DFT results

ZrSe in P4/nmm, No. 129, in the unit cell of ZrS | WC | theoretical band gap: 0.00 eV
ZnBeSe₂ in I4̄2d, No. 122 | DFT-r2SCAN | lattice constant a: 5.434 Å | lattice constant c: 10.71 Å | density: 4.880 g/cm³ | mean distance to the nearest neighbour: 2.296 Å | shortest distance from Zn to its first shell of neighbours: 2.444 Å | longest distance from Zn to its first shell of neighbours: 2.444 Å
SrMnIrAs₂ in F222, No. 22 | DFT-PBEsol | magnetic moment: 0.00 μB/atom
PtNi₂Si₄ in R3̄m, No. 166, 3 GPa | DFT-r2SCAN | lattice constant a: 3.648 Å | lattice constant c: 24.32 Å | density: 7.552 g/cm³ | mean distance to the nearest neighbour: 2.326 Å | shortest distance from Pt to its first shell of neighbours: 2.503 Å | longest distance from Pt to its first shell of neighbours: 2.541 Å
KLaSSe in R3m, No. 160 | DFT-HSE06 | theoretical smallest direct gap: 3.599 eV | hole mass (harmonic mean over directions): 0.714 m_e
Cu₂InGaSe₄ in I4̄, No. 82 | DFT-r2SCAN | formation energy: -0.47 eV/atom
Bi₂O₂Te in I4/mmm, No. 139 | MACE-MPA-0 (machine-learned potential) | volume: 20.6 Å³/atom
Si₂CGe in I4̄2d, No. 122 | DFT-HSE06 (remark: doubtful: it includes the strain energy of another functional's geometry) | formation energy: 0.13 eV/atom
GeS₂ in I4̄2d, No. 122, ε_biax = +1.5% in the (001) plane | DFT-PBEsol | lowest optical phonon at the zone centre (negative if imaginary): 88.78 cm⁻¹
Hf2PtNiGe2 in R3m, on the lattice of Ti2PtNiGe2 | DFT-HSE06 | mean distance to the nearest neighbour: 2.451 Å | mean distance from the Hf site to its first shell of neighbours: 2.649 Å
Pb₂HgS₃ in Cmcm, No. 63 | DFT-HSE06 | volume: 25.1 Å³/atom
Ta₂Nb₂CN in P3m1, No. 156 | vdW-DF3-opt1 | volume: 13.6 Å³/atom
NbAu2 in P6/mmm | rMS-RPBEl | formation energy: -0.25 eV/atom
Sr5Mg in P4/mmm | DFT (LDA) (remark: doubtful: it includes the strain energy of another functional's geometry) | formation energy: 0.02 eV/atom
NbAsP in C2/m, +3.6% shear strain between [001] and [010] | SevenNet-0 (machine-learned potential) | lowest optical phonon at the zone centre (negative if imaginary): 87.89 cm⁻¹
Na₃Ag₃Sb₂ in R3̄m, No. 166 | DFT-HSE06 | formation energy: -0.32 eV/atom